Calculated properties

Task: estimate the DD-PBE0 on HSE06 geometries result for a nearest-neighbor Hᵢ–F_O pair in theta-Al₂O₃ in C2/m (charge -1, spin 1/2, on the O site with 3 Al at a mean 1.83 Å, about C1 symmetry, nucleus: Al with 6 O at 1.79 to 2.03 Å, 3.24 Å from the atom with the most spin) (remark: this charge is never the stable one).
Answer: ²⁷Al quadrupolar coupling constant -7.94 MHz and Voronoi spin population of the atom 0.013 electrons

Task: estimate the HSE06 hybrid DFT result for a nearest-neighbor Zn_Al–Ga_Al pair in AlN (charge +1, spin 1, about Cs symmetry, nucleus: Al with 4 N at 1.87 to 1.90 Å, 3.75 Å from the atom with the most spin, mean of 2 alike).
Answer: ²⁷Al quadrupolar coupling constant 3.86 MHz, nuclear quadrupole coupling asymmetry η 0.67, Voronoi spin population of the atom -0.001 electrons, integrated s spin density inside the atomic PAW sphere -0.003 electrons, net p-electron spin within the atom's projector augmented-wave sphere -0.004 electrons and Nd↑ − Nd↓ in the atom's PAW sphere 0.004 electrons